First-principles data

Q³ α-cristobalite SiO2(101) surface (4.9 SiOH nm⁻²), band of the Si-O stretch of OH bonded to Si (mixed with the motion of the slab's own bonds; the lower in wavenumber of 2 such; 3 modes per cell) at the reacting site after the step O-SiMe3* + MoO2Cl2 → O-MoO2Cl* + SiMe3Cl (earlier: SiMe3(NMe2) binds at O-H and loses NMe2 as HNMe2), 1.6 nm² supercell by rev-vdW-DF2 (remark: not checked against measurements; the product may have lower forms) => infrared intensity per cell for polarization perpendicular to the surface 170 km/mol